We ran hybrid DFT (HSE06) on α-nickel(II) sulfide in P6₃/mmc, #194 and found that its lowest optical phonon frequency at Γ (imaginary shown as negative) is 91.53 cm^-1.

We ran DFT (PBEsol) on Ti₅Cu₃ in P4/mmm, #123 and found that its lowest optical phonon frequency at Γ (imaginary shown as negative) is 84.70 cm^-1, its e-ph resistivity at 300 K (I ∥ ab) is 35.50 μΩ·cm, its phonon-induced electrical resistivity in the c direction at 300 K is 42.95 μΩ·cm, its EPC constant λ is 0.473 and its electron mean free path at 300 K is 4.918 nm.

When Mg₃La₃Zn₂Al in P-62m, #189 is calculated with DFT (PBEsol), the lowest optical phonon frequency at Γ (imaginary shown as negative) is 69.28 cm^-1, the e-ph resistivity at 300 K (I ∥ ab) is 171.9 μΩ·cm, the phonon-induced electrical resistivity in the c direction at 300 K is 84.74 μΩ·cm, the EPC constant λ is 0.672 and the electron mean free path at 300 K is 2.644 nm.

We ran DFT (r2SCAN) on SrZnSi in P6₃/mmc, #194 and found that its lowest optical phonon frequency at Γ (imaginary shown as negative) is 88.94 cm^-1.

We ran DFT (PBEsol) on Hf₂V₃NbN₆ in P-6m2, #187 and found that its lowest optical phonon frequency at Γ (imaginary shown as negative) is 68.68 cm^-1, its e-ph resistivity at 300 K (I ∥ ab) is 23.18 μΩ·cm, its phonon-induced electrical resistivity in the c direction at 300 K is 86.45 μΩ·cm, its EPC constant λ is 0.241 and its electron mean free path at 300 K is 6.798 nm.

We ran DFT (r2SCAN) on MgGa₂SiO₆ in I4/m, #87 and found that its lowest optical phonon frequency at Γ (imaginary shown as negative) is -350.6 cm^-1.

When Fe₂Pd in Cmmm, #65 is calculated with DFT (PBEsol), the lowest optical phonon frequency at Γ (imaginary shown as negative) is 117.0 cm^-1.

We ran non-SCC DFTB (tight binding) on low quartz (silica) (+6.75% shear strain between [1-100] and [0001]) and found that its lowest optical phonon frequency at Γ (imaginary shown as negative) is 75.13 cm^-1.

When In₃Ga₃N₄As₂ in P3m1, #156 is calculated with PET-MAD-S 1.6+D3(BJ) (machine-learned potential), the lowest optical phonon frequency at Γ (imaginary shown as negative) is 26.91 cm^-1.

When InAg₄Sn in C2/m, #12 is calculated with DFT (r2SCAN), the lowest optical phonon frequency at Γ (imaginary shown as negative) is 50.03 cm^-1.

When Ce₂N₂Se in P-3m1, #164 (-1% biaxial strain in the (0001) plane) is calculated with DFT (PBEsol), the lowest optical phonon frequency at Γ (imaginary shown as negative) is 121.8 cm^-1.

We ran HISS on Nb₃CrC₄ in Pm-3m, #221 and found that its lowest optical phonon frequency at Γ (imaginary shown as negative) is 210.0 cm^-1.